Calculated properties

With r²SCAN, we obtain for AlLaN2 in P3_121 a static permittivity of 20.

With r²SCAN, we obtain for Cs2F6FeNa in Fm-3m a net moment of 0.0 μB/atom.

Calculations on Ca6HNSn2 in Fm-3m (temperature: 300) with r²SCAN yield a lattice thermal conductivity along c at 300 K by the Boltzmann equation in r2SCAN of 3.79 W/(m K).

Calculations on LuS2 in P-1 with r²SCAN yield a theoretical least direct gap of 2.51 eV.

With r²SCAN, we obtain for C3Ta5V in P31m an energy of formation of -0.6 eV/atom.

With r2SCAN+rVV10, we obtain for Be3PoTe2 in Imm2 a volume of 23 Å³/atom.

Calculations on S8Sc7 in Fm-3m with r²SCAN yield a volume of 19 Å³/atom.

Calculations on BIr3Sc in Pm-3m with r2SCAN, with independent particles yield a film's extinction coefficient k at 365 nm of 2.97 and a film's refractive index n at 365 nm of 3.62.

With spin-polarised G₀W₀@r2SCAN (with r2SCAN+U's spin-orbit coupling added), we obtain for CdF6Fe2 in P4_2/mnm (start: r²SCAN) a band gap by G0W0 from r2SCAN with spin-orbit coupling of 3.21 eV, a splitting of the conduction edge between the spins by G0W0 from r2SCAN with spin-orbit coupling of 0.00 eV and a margin from the conduction edge up to the lowest empty d level by G0W0 from r2SCAN with spin-orbit coupling of 2.01 eV.

With r²SCAN, we obtain for As2RbRh2 in I4/mmm a resistivity at 300 K of a square wire 8 nm wide in r2SCAN of 32.3 μΩ cm.

Calculations on AlBi4ReSi23W11 in I4/mmm (gap: HSE06, wavelength: 365, period: 100, width: 30, height: 150) with r2SCAN, with independent particles yield a film's refractive index n at 365 nm of 3.83 and a film's extinction coefficient k at 365 nm of 2.23.

Calculations on RhSnY in P-62m with r2SCAN, from the optical spectrum yield a plasma energy of the free electrons of 3.32 eV.

Calculations on AuKO2 in Cmce with HSE yield a theoretical least direct gap of 3.42 eV.

With r2SCAN, at 0 K, by one route, we obtain for wurtzite AlN in P63mc a spontaneous polarisation of 134.7 μC/cm². In experiments on it, the spontaneous polarisation is 5.5 μC/cm² (wurtzite, along c, magnitude, from stacking fault potential, uncertainty 0.032, electron holography).

Calculations on CdHgO4Tl2 in P4/mmm with r²SCAN yield a net moment of 0.0 μB/atom.

With r²SCAN, we obtain for Al2MgO10Ti3 in Cm an electronic permittivity of 4.27, a lowest optical vibration at Γ of 130 cm⁻¹, a highest vibration at Γ, with the longitudinal shift of 931 cm⁻¹, a lowest polar vibration of 182 cm⁻¹ and a static birefringence of 0.88.